Simulation summary

CH₂CHC on Si-terminated tetragonal MoSi₂(112); optB88-vdW//rev-vdW-DF2 (remark: the same calculation in rev-vdW-DF2 missed its lab check); formation energy ΔE_f with respect to gaseous CH₄ and H₂: 2.56 eV